Calculated properties

crystal	symmetry	functional	plasma frequency ωp [eV]	√⟨v_F²⟩ [×10⁵ m/s]	ρλ [×10⁻¹⁶ Ω m²]	ωp,min [eV]	ωp,max [eV]	ρλ product along the best axis [×10⁻¹⁶ Ω m²]
MoIr3Al2	P4/mmm	r2SCAN	5.06	8.73	17.3	4.66	5.25	15.9
BaSr2Cu3O6	P4/mmm	r²SCAN+U	1.84	2.07	40.6	0.20	2.24	27.3
Mn3SeI7	P3m1	r²SCAN+U+rVV10	1.23	1.66	62.6	1.15	1.27	61.1
Nb2Ni3Ir3	Pmmm	r2SCAN	3.59	4.11	18.6	3.41	3.70	17.2